Computed values

Task: estimate the RPBE result for methyl alcohol adsorbed on an uncovered iridium (111) surface (coverage 0.98 per nm², intact).
Answer: shortest O(adsorbate)-Ir(surface) bond length 2.46 Å